DFT results

With GGA-PBEsol, we obtain for Fe$_3$SiO (Cmcm, orthorhombic) a net moment of 1.16 μB/atom.

With r²SCAN, we obtain for Fe2P-type Pt$_2$Ge a density of states within about 0.2 eV of the Fermi level of 0.232 states/eV per atom, a shear modulus (Hill average) of 34.67 GPa, a Young's modulus (Hill average) of 98.08 GPa, an elastic constant C11 of 223.3 GPa, an elastic constant C12 of 187.1 GPa and an elastic constant C13 of 173.0 GPa.

Calculations on Mo$_2$Re$_2$SSe$_7$ (Cm, monoclinic) (-0.8% [001] uniaxial strain) with rev-vdW-DF2 yield a density of states within about 0.4 eV of the Fermi level of 0.196 states/eV per atom, an energy relative to the unstrained cell of 0.607 meV/atom and a uniaxial stress, positive in tension of -1.147 GPa.

Calculations on ZrMoWO$_8$ (Cm, monoclinic) (+1.5% strain along the [010] axis, no transverse cell relaxation) with evGW0@PBEsol yield a computed smallest direct gap of 4.971 eV.